First-principles data

[DFT-PBE] monoclinic ZnBaOSe (Pm), +3% equibiaxial strain in (001), other strain components zero: mean nearest-neighbour (NN) spacing = 2.281 Å, minimum first-shell coordination distance d_min of Zn = 1.890 Å, maximum first-shell Zn–neighbour separation r_max = 2.019 Å
[DFT-PBE] Al2PAs (P3m1), +3% uniaxial strain along [0001], other dimensions held: calculated E_gap = 1.24 eV
[DFT-PBEsol] cubic Zn4Mn (Im-3m), +2% axial strain along [001] at fixed cross-section (remark: not the ground state): mean nearest-neighbour (NN) spacing = 2.461 Å, minimum first-shell coordination distance d_min of Zn = 2.461 Å, maximum first-shell Zn–neighbour separation r_max = 2.461 Å
[DFT-r2SCAN] PdNi7Ge4Si4 (Pm), +1.6% uniaxial strain along [001], other dimensions held: mean nearest-neighbour (NN) spacing = 2.312 Å, minimum first-shell coordination distance d_min of Si = 2.253 Å, maximum first-shell Si–neighbour separation r_max = 2.838 Å